Simulation summary

bare Cu(111), surface Cu atom (bonded to 9 Cu, and to Br and Hf of the adsorbate; 0.1 Å above the adsorbate-free surface's top heavy atom; one of 2 alike) beside intact adsorbed HfBr4, coverage 1.14 per nm²; r²SCAN ΔSCF on r²SCAN+rVV10 geometries (remark: its lab check passed, but had no case like this); core-level Cu 2p3/2 binding energy (from the Fermi level, calibrated to one measured line) 932.62 eV; core-level Cu 2p3/2 binding-energy shift (relative to the substrate's own line) -0.18 eV; initial-state part of the Cu 2p3/2 shift (relative to the substrate's own line) -0.24 eV; final-state (screening) part of the Cu 2p3/2 shift (relative to the substrate's own line) 0.06 eV